Calculated properties

Crystal  Symmetry  System  Theory  Remark  Result  measured
orthorhombic GeMn3V2  No. 65  -  r2SCAN+DMFT at 600 K with a fixed double counting, paramagnetic  -  band gap of the paramagnetic state from DMFT 0.0 eV; largest single-axis instantaneous local moment from dynamical mean-field theory 2.08 μ_B; maximum persistent local magnetic moment along one axis in the paramagnetic state (DMFT) 0.70 μ_B  -
trigonal GST  -  -  vdW-DF3-opt2  -  calculated energy gap 0.00 eV  optical gap 0.5 eV (hexagonal)
AlB2-type vanadium diboride  -  -  the RPA on the bulk modulus (on r2SCAN's orbitals)  -  bulk modulus K calculated within the RPA 275 GPa  bulk modulus 322 GPa
La2GaP  Cmcm  -  HSE06  -  calculated energy gap 0.00 eV  -
tetragonal HfNbO4  No. 109  double counting: following, bands: r2scan, kelvin: 600  r2SCAN+DMFT at 600 K, paramagnetic  -  band gap of the paramagnetic state from DMFT 0.0 eV; maximum persistent local magnetic moment along one axis in the paramagnetic state (DMFT) 0.67 μ_B; largest single-axis instantaneous local moment from dynamical mean-field theory 1.47 μ_B  -
GdBrF  P63mc  -  r2SCAN+rVV10  -  E_form -2.76 eV per atom  -
monoclinic Ag6ClF23Na6  No. 8  -  r²SCAN  -  cell volume per atom 13.6 Å^3/atom  -
rhombohedral GeSiSn2  No. 160  -  r²SCAN  -  magnetic moment 0.00 μ_B/atom  -
triclinic O28Pb9Ti5  No. 2  -  r2SCAN+U+rVV10  -  theoretical density 8.19 g cm⁻³; signed distance to the hull of all other phases (positive above) 22 meV atom⁻¹  -
Ra2Ba4Au3Sb3  Amm2  -  r2SCAN+rVV10  -  modulus of rigidity 15 GPa; elastic modulus (E) 38 GPa  -
monoclinic Au2Cu2O4Ti  No. 4  -  r2SCAN+U  -  cell volume per atom 12.3 Å^3/atom  -
tetragonal CoGd  No. 141  -  r²SCAN  not an altermagnet  degree of spin polarisation of a current flowing in the best direction 0.00 %; maximum altermagnetic splitting ΔE_max 0.00 eV; average AM spin splitting 0.000 eV  -
tetragonal BiCrO4  No. 109  -  r2SCAN+U  -  modulus of rigidity 83 GPa; elastic modulus (E) 216 GPa  -
tetragonal CrGa3V4  No. 123  -  r²SCAN  -  modulus of rigidity 67 GPa; elastic modulus (E) 168 GPa  -
La3Co2Pd18Si6  Immm  -  r²SCAN  the magnetic order is undecided  magnetic moment 0.00 μ_B/atom  -
tetragonal Ca2S4Sn(001) surface  No. 81  -  r2SCAN+rVV10  -  VBM depth below vacuum 6.03 eV  -
monoclinic CaRuSe5Si  No. 7  -  r²SCAN  -  E_form -0.91 eV per atom  -
trigonal Fe3Ga2Mn6SiTi6  No. 164  -  r²SCAN  -  modulus of rigidity 92 GPa; elastic modulus (E) 216 GPa  -
cubic CuFeO8Rh4  No. 216  -  r2SCAN+U  -  theoretical density 7.05 g cm⁻³  -
tetragonal GaMnPt2  No. 139  -  LDA  -  spin-spiral twist rate from the generalised Bloch theorem 91 ° per nm  -
Ca3La12Ni5N15  P2  double counting: fixed, bands: pbesol, kelvin: 600  PBEsol+DMFT at 600 K with a fixed double counting  -  magnetic-ion contribution to the states at the poorer edge of the DMFT gap (0 if there is no gap or a wide band sets it) 0.00 %  -
monoclinic Ca2PbSe3SnTe  No. 8  -  r2SCAN+rVV10  -  cell volume per atom 28.9 Å^3/atom  -
monoclinic KLi3O4Th  No. 11  -  r²SCAN  -  theoretical density 5.29 g cm⁻³; cohesion energy 5.07 eV per atom  -
monoclinic Ba2Ru2Sb4Zn  No. 8  -  r²SCAN  -  magnetic moment 0.00 μ_B/atom  -